Within GLLB-SC, Ga2SiS (space group I-42d) (remark: doubtful) is found to have a harmonic average of the effective mass of holes over crystal directions of 0.619 m_0.

Within WC, Ga4AlP2As3 (space group Imm2) is found to have a computed largest energy gap near the Fermi level of 1.030 eV and a computed ε(lowest unoccupied) − ε(highest occupied) of 1.030 eV.

Within r2SCAN+rVV10, ScNbCo2Sb2 (space group Pmn21) (remark: doubtful) is found to have a harmonic average of the effective mass of holes over crystal directions of 1.093 m_0.

ScHfRhZn (space group F-43m) was studied in DFT-PBEsol, where its density of states N(E) averaged over approximately EF ± 0.4 eV equals 0.690 states/eV per atom.

A niobium dopant on a zirconium site in SnNiPdZr (space group F-43m) (1/8 substitution) was studied in DFT-HSE06, where its density of states N(E) averaged over approximately EF ± 0.4 eV equals 0.316 states/eV per atom.

Within r2SCAN+SOC, a germanium dopant on an antimony site (next to 1 Ga and 3 In) in Ga2In6As5Sb3 (space group Pm) (1/6 substitution) (remark: doubtful: it includes the strain energy of another functional's geometry) is found to have a substitution energy of 0.72 eV.

Within DFT-r2SCAN, the (11-20) surface of MoRuGe (space group P-6m2) (8.4 Å film) is found to have a density of states N(E) averaged over approximately EF ± 0.2 eV of 0.823 states/eV per atom.

A neutral titanium vacancy (site 2 of 3) in Ti5ZrC6 (space group P-3m1) (48 atoms/cell) was studied in DFT-r2SCAN (remark: doubtful: the cell's symmetry or starting geometry may have kept it from a lower structure), where its density of states N(E) averaged over approximately EF ± 0.4 eV equals 0.226 states/eV per atom.

Within DFT-PBEsol, Nb2AlW12 (space group I4/m) is found to have a volume of 15.8 Å³ per atom.

Within DFT (LDA), a sheet of HfSnS4 (space group P21/m) (2 layers) is found to have a valence band maximum below the vacuum level of 6.73 eV.

A neutral cesium vacancy in ZnCs2Si (space group Cmcm) (32 atoms/cell) was studied in r2SCAN+D4 (remark: doubtful: the moment doesn't fit the electron count, so bands are partly filled on this k-mesh), where its total spin moment per cell equals 0.839 μ_B and its largest atomic spin magnetic moment equals 0.068 μ_B.

Within DFT-r2SCAN, MoSrF6 (space group Fm-3m) is found to have a cell parameter a of 8.735 Å, a calculated density of 2.966 g cm⁻³, an average nearest-neighbor distance of 2.014 Å and a separation of the closest pair of atoms of 1.958 Å.

A nickel dopant on a platinum site (8-fold site) in Pt3HfY2Si4 (space group P-4m2) (1/9 substitution) was studied in DFT-PBEsol (remark: doubtful: it relaxed to a cell whose proportions differ from the given one's by over 8%), where its density of states N(E) averaged over approximately EF ± 0.4 eV equals 0.375 states/eV per atom.

Within mBJ, a lead dopant on a lithium site (next to 4 Li and 4 Si) in MgLi2Si (space group F-43m) (1/32 substitution) (remark: doubtful) is found to have a total spin moment per cell of 0.249 μ_B and a largest atomic spin magnetic moment of 0.019 μ_B.

Within HISS, Ga4Co2Mg2CaSr (space group P4/mmm) is found to have a density of states N(E) averaged over approximately EF ± 0.4 eV of 0.219 states/eV per atom, a spin polarisation of the electronic states near the Fermi level of 48.37 % and a largest atomic spin magnetic moment of 1.292 μ_B.

RuMgO4 (space group Pnc2) was studied in DFT-r2SCAN, where its density of states N(E) averaged over approximately EF ± 0.4 eV equals 0.625 states/eV per atom.

Within DFT-HSE06, Zn substituting for Au in Ba5Au2O8 (space group I4/mmm) (1 in 4) (remark: doubtful: it includes the strain energy of another functional's geometry) is found to have a substitution energy of -0.49 eV.

A scandium dopant on a strontium site in scheelite-type MoSrO4 (space group I4_1/a) (1/4 substitution) was studied in DFT (LDA) (remark: doubtful: it includes the strain energy of another functional's geometry), where its substitution energy equals 0.93 eV.

The (10-10) surface of Zn6Pd3La2 (space group P-62m) (film 6.6 angstroms in thickness) was studied in DFT-PBEsol, where its surface energy equals 1.21 J/m^2.

The (110) surface of Eu2RuH6 (space group Fm-3m) (7.8 Å film) was studied in DFT-r2SCAN, where its largest atomic spin magnetic moment equals 6.572 μ_B.

The (1 0 0) surface of KHSe3 (space group P-1) (film 6.3 angstroms in thickness) was studied in HISS, where its computed Eg^dir equals 2.449 eV.

The (0 1 0) surface of CrMg2SrN4 (space group Pmn2_1) (film 11.2 angstroms in thickness) was studied in MS-PBEl, where its conduction band minimum below the vacuum level equals 2.30 eV.

SnBe4Li8Ge3 (space group P-43m) was studied in TM, where its formation energy equals -0.22 eV/atom.

Within r2SCAN+rVV10, a neutral Se vacancy (site 7 of 7) in Ta2W2SSe7 (space group Pm) (24-atom cell) is found to have an average outward breathing displacement of the defect's nearest neighbours of 0.177 Å and a maximum host-atom displacement of 0.428 Å.

A bromine dopant on a chlorine site in a sheet of ScOCl (1/8 substitution) was studied in HISS, where its computed largest energy gap near the Fermi level equals 6.259 eV and its computed ε(lowest unoccupied) − ε(highest occupied) equals 6.259 eV.

A silver dopant on a tungsten site in orthorhombic WB (1/14 substitution) was studied in DFT-r2SCAN, where its density of states N(E) averaged over approximately EF ± 0.4 eV equals 0.346 states/eV per atom.

Within DFT-HSE06, a (110)-oriented film of Ag2Ta3 (roughly 7 Å in thickness, outermost Ag sites occupied by Cu) is found to have a workfunction of 4.50 eV.

Within DFT-PBEsol, the (1 1 0) surface of Al3CuPd4 (space group P4/mmm) (film 10.7 angstroms in thickness) (remark: doubtful) is found to have a density of states N(E) averaged over approximately EF ± 0.2 eV of 0.320 states/eV per atom.

Within MACE-MPA-0 (machine-learned potential), a neutral Si-on-Ge antisite (site 14 of 15) in Ge15Si (space group Cm) (64-atom cell, Ge-rich) is found to have a defect formation enthalpy ΔHf of 0.01 eV.

Within DFT-HSE06, the (1 0 0) surface of AlHf4P (space group I422) (film 13.1 angstroms in thickness) is found to have a workfunction of 3.09 eV.

TiNbNi2Zn2 (space group P-3m1) was studied in DFT-r2SCAN, where its computed band gap equals 0.00 eV.

Within DFT-PBEsol, AlGaCo2Ir2Ti2 (space group P-4m2) is found to have a density of states N(E) averaged over approximately EF ± 0.4 eV of 0.523 states/eV per atom, a spin polarisation of the electronic states near the Fermi level of 37.32 % and a largest atomic spin magnetic moment of 0.927 μ_B.